Simulation summary

a vacuum-separated ZrO2 (011) slab containing 8 cation planes and constructed from the non-centrosymmetric orthorhombic structure (space group Pca2_1) (bulk P along [001], NH-substituted surfaces (1 O replaced per 38 Å² on each)) was studied in r2SCAN+rVV10 (remark: not checked against measurements; it may have no barrier to the lower form; only metastable), where its ⟨d_bond⟩ in cation layer 1 from the P+ face equals 2.099 angstrom, its ⟨d_bond⟩ in cation layer 2 from the P+ face equals 2.151 angstrom, its ⟨d_bond⟩ in cation layer 3 from the P+ face equals 2.127 angstrom, its ⟨d_bond⟩ in cation layer 4 from the P+ face equals 2.120 angstrom, its ⟨d_bond⟩ in cation layer 5 from the P+ face equals 2.130 angstrom and its ⟨d_bond⟩ in cation layer 6 from the P+ face equals 2.152 angstrom.